Simulation summary

CsGaS3 (110) (P21/c) | r²SCAN | surface energy 0.11 J/m2
PuRuB4 (Cmmm), (131) surface | r²SCAN | surface energy 2.39 J/m2
CoPtSn4 (P4/mmm), (101) surface, no spin | r²SCAN | surface energy 0.67 J/m2
Hf3Zr9O4 (11-26) (R32) | r²SCAN | surface energy 1.84 J/m2
Sb4Te2S (10-14) (R-3m) | r2SCAN+rVV10 (remark: perhaps lowered by a distortion) | surface energy 0.49 J/m2
Li2Se2 (10-11) (P63/mmc) | r²SCAN | surface energy 0.32 J/m2
BaMgZn2 (001) (Pnma) | r²SCAN | surface energy 0.65 J/m2
La3AlO6 (21-34) (R-3) | r²SCAN | surface energy 0.84 J/m2
BaIn2Ge2 (0001) (P-3m1) | r2SCAN+rVV10 | surface energy 0.74 J/m2
LiNb2O5 (001) (P1) | r²SCAN | surface energy 0.96 J/m2
PaVO5 (Pbcm), (001) surface | r²SCAN | surface energy 0.88 J/m2
ScRu2P2 (001) (I4/mmm) | r²SCAN | surface energy 1.18 J/m2
Ta2Ga (I4/mcm), (310) surface | r²SCAN | surface energy 2.71 J/m2
Cu6ZnFe2Sn3S12 (116) (I-4) | r²SCAN (remark: may be polar) | surface energy 0.44 J/m2
Ca2YIr4Ge4 (301) (I-42m) | r²SCAN (remark: perhaps lowered by a distortion) | surface energy 1.38 J/m2
Sc6SbSe4 (001) (Cmcm) | PBEsol | surface energy 0.86 J/m2